LDA gives SrCaAg (Cmcm) a computed bandgap energy of 0.00 eV.

TASK predicts that orthorhombic HfScRu (No. 47) (1 + 1 superlattice) has a computed bandgap energy of 0.00 eV.

OFR2 gives orthorhombic MoWPt4 (No. 59) (2 + 2 superlattice) a computed bandgap energy of 0.00 eV.

WC gives MoPt2-type WPt2 a computed bandgap energy of 0.00 eV.

HSE06 gives Ti3Ge (Pm-3n) a computed bandgap energy of 0.00 eV.

HSE06 gives orthorhombic MgAu3 (No. 59) a computed bandgap energy of 0.00 eV.

PBEsol gives AgCuAuI2Br2 (P-4) (2 + 2 superlattice) a computed bandgap energy of 0.00 eV.

PBEsol gives Hf4V (C2/m) a computed bandgap energy of 0.00 eV.

HSE06 predicts that BaTaO3 (Pm-3m) has a computed bandgap energy of 0.00 eV.

HSE06 gives trigonal YLuAg2Te4 (No. 164) (2 + 2 superlattice) a computed bandgap energy of 1.21 eV.

HSE03 predicts that Ba2AlGaSn2H2 (P3m1) (1 + 1 superlattice) has a computed bandgap energy of 0.88 eV.

HSE06 gives InGaAs2 (P3m1) (3 + 3 superlattice) a computed bandgap energy of 0.53 eV. As measured, Ga0.5In0.5As (alloy, F-43m) has a band gap of 0.75 eV.